Calculated properties

PBEsol at r²SCAN's lattice run on monoclinic Ga2O3, S_O, charge 0, at a 3-fold site of O, Cs symmetry finished: defect bond length d_S-Ga (shortest) = 2.185 angstrom